PBE predicts that a neutral molybdenum vacancy (V_Mo) in C2MoSi in P6_3mc (pure-element reservoirs, 32-atom supercell) (remark: doubtful: it includes the strain energy of another functional's geometry) has a formation enthalpy of 2.3 eV.
r2SCAN+rVV10 predicts that a neutral tellurium vacancy (V_Te) (site 3 of 5) in ordered MoS0.75Te1.25 in Cm (pure-element reservoirs, 24-atom supercell) has a formation enthalpy of 3.0 eV.
PBE+rVV10L gives a free-standing 2D crystal of ordered GaTe0.5Se0.5 in R3m (2 monolayers) (remark: doubtful) a CBM depth below vacuum of 4.0 eV.
rev-vdW-DF2 predicts that a substitutional niobium impurity at the tungsten site (Nb_W) (next to 1 As, 5 I and 2 W) in AsIW in Pm (doped with 12.5% niobium) has a mean density of states in a window of roughly ±0.4 eV centred on E_F of 0.500 states/eV per atom.
PBE+D3(BJ) predicts that a substitutional yttrium impurity at the tantalum site (Y_Ta) (next to 3 S and 3 Se) in S2Se2TaW in P3m1 (site fraction 1/6) has an a of 3.325 angstrom, a length of lattice vector c of 24.71 angstrom, a ⟨d_NN⟩ (dopant site, 6-fold coordination) of 2.719 angstrom and a volume change per atom of 2.050 %.
LDA predicts that TiMo3Fe8 in P3m1 has a cell volume per atom of 11 Å3/atom.
HSE06@PBE gives a HfN2O2W(010) slab in Pc (film thickness 15.1 Å) a computed minimum direct energy gap of 2.921 eV.
PBEsol gives an AgCa2Ga(010) slab in Amm2 (film thickness 6.1 Å) an average nearest-neighbor distance of 2.866 angstrom, a vertical distance between the film's topmost and bottommost nuclei of 3.981 angstrom and a smallest interatomic separation of 2.624 angstrom.